Formula	Space group	System	Functional	Work function [eV]
tetragonal Ta₅Ge₃ (111)	I4/mcm	-	r2SCAN	4.31
Li5Mg2Ag5	C2/m	(201) surface	r2SCAN	3.01
AlB2-type yttrium diboride (213̄1)	P6/mmm	-	r2SCAN	2.92
Ca2LaRh	Pnma	(021) surface	r2SCAN	2.64
Ni4Zn3Ge	I4/mmm	(116) surface, no spin	r2SCAN	4.60
Hf3SiN	Cmcm	(131) surface	r2SCAN	3.76
La4GeTe3	Cmmm	(201) surface	r2SCAN	2.85
tetragonal SrCdBi₂ (118)	I4/mmm	-	r2SCAN+rVV10	3.57
tetragonal IrCu₂Ga₇ (110)	P4/mnc	-	r2SCAN	4.17
monoclinic Ti₂V₃C₄ (312̄)	C2/m	-	r2SCAN	4.03
rhombohedral Hf₂ZrCo₉ (011̄8)	R3̄m	-	r2SCAN	4.30
tetragonal Pd₅Cd₂In (116)	I4/mmm	-	r2SCAN+rVV10	4.40
orthorhombic Sc₃AuO (001)	Imma	-	r2SCAN+rVV10	2.96
orthorhombic HfMoSi (001)	Pnma	-	r2SCAN+rVV10	4.39
tetragonal Mn₃Co₄Ge (112)	I4/mmm	-	r2SCAN	4.01
trigonal VFe₃Si₂ (101̄4)	P3̄m1	-	r2SCAN	4.67
Ti4C3N	R-3m	(01-18) surface	r2SCAN	3.88
rhombohedral MnCo₂Al₄ (011̄2)	R3̄m	-	r2SCAN	4.15
1T-germanium ditelluride (112̄0)	-	-	r2SCAN+rVV10	4.89
Mg2Al3B10	P6/mmm	(10-15) surface	r2SCAN	4.01
D019 La₃Al (213̄0)	-	-	r2SCAN	2.65
orthorhombic Ti₃ON (010)	Imm2	-	r2SCAN	3.16
monoclinic Mn₂Fe₃ (311)	C2/c	-	r2SCAN	4.08
hexagonal LiBa₃Os₂O₉ (0001)	P6₃/mmc	-	r2SCAN	3.51